Simulation summary

According to DFT (LDA), Ti2La3N3O4 (space group I-4m2) has a mean atomic volume of 12.8 Å3/atom.
According to r2SCAN+rVV10, In4N3As (space group P3m1) (remark: doubtful: it includes the strain energy of another functional's geometry) has a heat of formation of -0.06 eV atom⁻¹.
According to DFT-PBEsol, AlScAs2 (space group P4/mmm) has a lowest zone-center optical phonon frequency (negative if imaginary) of -38.50 cm^-1.
At the DFT-PBEsol level, GaTlSb2 (space group P4/mmm) (cell parameters taken from TlGaBi2) shows a mean distance to the closest neighbouring atom of 3.164 Å and a ⟨d_NN⟩ (Sb site, 13-fold coordination) of 3.398 Å.
At the mBJ level, alpha-SnCN2H5I3 (space group Amm2) (+3% strain along [010], no Poisson relaxation) shows a conduction-band effective mass of 0.27 m_0.
At the optB88-vdW level, ZnHgSSe (space group R3m) (external pressure of 2 GPa) shows a mean atomic volume of 23.7 Å3/atom.
At the MACE-MPA-0+D3(BJ) (machine-learned potential) level, sulvanite-type copper vanadium telluride (space group P-43m) shows a lowest zone-center optical phonon frequency (negative if imaginary) of 56.94 cm^-1.
At the DFT-HSE06 level, wurtzite SiGe (space group P63mc) (+1% biaxial strain in the (0001) plane) shows a calculated energy band gap of 0.94 eV. In the lab, Si0.5Ge0.5 (alloy, amorphous) shows an optical gap of 1.43 eV (film, hydrogenated a-Si,Ge:H, about 50 at.% Ge, magnetron sputtered, Tauc plot).
According to DFT-PBE, WZnSr2S6 (space group Fm-3m) has an electronic density of states near the Fermi level (within about 0.2 eV) of 0.263 states/eV per atom.
At the HSE06+D3(BJ) level, vacancy-ordered double perovskite rubidium hexaiodopalladate (-1.5% axial strain in the [111] direction) shows a calculated energy band gap of 0.32 eV.
At the MACE-MPA-0 (machine-learned potential) level, CaPbHfTiO6 (space group P-42c) shows a highest Gamma-point phonon wavenumber of the calculated cell of 823.1 cm^-1 and an energy relative to the ordered I-4 structure of 9.529 meV/atom.
According to rSCAN, VTi2HfO8 (space group P2) (remark: doubtful: it includes the strain energy of another functional's geometry) has a heat of formation of -3.27 eV atom⁻¹.